Simulation summary

Hg2ZnSTe2 [I-4m2], (100) surface, 10.9 Å film; PBEsol; electron affinity (EA): 4.45 eV